Computed values

| formula | space group | system | theory | calculated energy gap [eV] |
|---|---|---|---|---|
| ZrRhSb (zirconium rhodium antimonide) | F$\bar{4}$3m, cubic | (110) biaxial strain, ε = +1.5% | HSE06 hybrid DFT | 1.37 |
| Ta-Pt compound Ta$_{7}$Pt | I4/mmm, tetragonal | uniaxial strain ε = -0.5% along [100] | r2SCAN meta-GGA | 0.00 |